pristine Mo(110), Ti atom (bonded to 4 O, and to 2 Mo of the surface) of intact adsorbed Ti(OMe)4, surface coverage 0.89 nm⁻²
functional: r2SCAN on r2SCAN+rVV10 geometries
Ti Bader charge (ground state): 1.69 e
Q_Bader of Ti (final state, incl. core-hole charge): 1.32 e
change in adsorbate Bader electron population from the ground state to the core-hole state (overestimates electron transfer): 1.21

cubic W (Pm-3n), substitutional Ti dopant, most stable of the symmetry-inequivalent sites
functional: r2SCAN
QTAIM atomic charge q(Ti): 1.29 e
magnetic moment on the Ti atom: 0 μB
relaxation volume ΔV_rel: -0.3 Å³
closest Ti-W contact: 2.52 Å

bare (101) surface of anatase TiO2, surface Ti atom (bonded to 5 O, and to F of the adsorbate; 0.7 Å below the adsorbate-free surface's top heavy atom; one of 2 alike) beside intact adsorbed SiF4, surface coverage 0.86 nm⁻²
functional: r2SCAN on r2SCAN+rVV10 geometries
remark: at best metastable, as a reacted form is lower
Ti Bader charge (ground state): 2.30 e
Q_Bader of Ti (final state, incl. core-hole charge): 2.10 e

additional titanium atom in the amorphous Pd80Si20 matrix, relaxed from the largest voids, site-averaged
functional: r2SCAN
remark: a learned potential made the glass
QTAIM charge of Ti at the saddle point of the hop with the smallest migration barrier: 1.56 e
atomic volume of Ti from Bader analysis, saddle point of the easiest hop: 9.4 Å³
m_Ti at the transition state (TS) of the lowest-barrier hop: 0 μB
dNN(Ti) at the saddle point of the lowest-barrier hop: 2.38 Å

bare C54-TiSi2(001), surface Ti atom (bonded to 7 Si, and to N of the adsorbate; 0.2 Å above the adsorbate-free surface's top heavy atom) beside intact adsorbed ZrCp(NMe2)3, coverage 0.64 per nm²
functional: r2SCAN on r2SCAN+rVV10 geometries
remark: the thin slab distorts; the surface is metastable, as it has a lower form; at best metastable, as a reacted form is lower
Ti Bader charge (ground state): 1.36 e
Q_Bader of Ti (final state, incl. core-hole charge): 0.96 e